DFT results

Calculations on LiSnS2 [R-3m] with PBE yield a B0 of 46 GPa.
Calculations on SrGa2H2 [P-3m1] with r2SCAN yield a B0 of 50 GPa.
With r2SCAN, we obtain for TaWN2 [Pmmn] a B0 of 362 GPa.
With r²SCAN+rVV10, we obtain for TiNF [Pmmn] a B0 of 84 GPa.
With r²SCAN+rVV10, we obtain for NaMn3O6 [Cmcm] a B0 of 71 GPa.
With r2SCAN, we obtain for Ti4TaN5 [P-6m2] a B0 of 307 GPa.
With r2SCAN, we obtain for W2CoNiSi2 [Ama2] a B0 of 298 GPa.
Calculations on Y4Ru5Ir3B8 [C2] with PBE yield a B0 of 188 GPa.
With r2SCAN, we obtain for YbAuGe [P63/mmc] a B0 of 74 GPa.
With r²SCAN+rVV10, we obtain for AgCuSe [C2/m] a B0 of 49 GPa.
With r2SCAN, we obtain for RbNb(BO3)2 [R-3m] a B0 of 67 GPa.
Calculations on Mg2Ag [P-62m] with PBE yield a B0 of 52 GPa.
Calculations on ZrNiGa [P-62m] with PBE yield a B0 of 142 GPa.
With r2SCAN, we obtain for LiCu2Ge [Fm-3m] a B0 of 103 GPa.
Calculations on PdGa2 [Fm-3m] with r2SCAN yield a B0 of 111 GPa.
With PBE, we obtain for VWMn2 [Fm-3m] a B0 of 267 GPa.
With r2SCAN, we obtain for GdMnSi [P4/nmm] a B0 of 80 GPa.
With r2SCAN, we obtain for Re2RuRh2 [R3m] a B0 of 328 GPa.
Calculations on Mg2TaN3 [C2/m] with r2SCAN yield a B0 of 200 GPa.
Calculations on La4Pt2CdAs3 [P3m1] with r2SCAN yield a B0 of 77 GPa.
With r²SCAN+rVV10, we obtain for CsCuCdTe2 [Cmme] a B0 of 20 GPa.
With r2SCAN, we obtain for ZrRh [Cmcm] a B0 of 168 GPa.
With r2SCAN, we obtain for LuAcWO6 [P6322] a B0 of 128 GPa.
With r2SCAN, we obtain for NiPt5Ga2 [I4/mmm] a B0 of 231 GPa.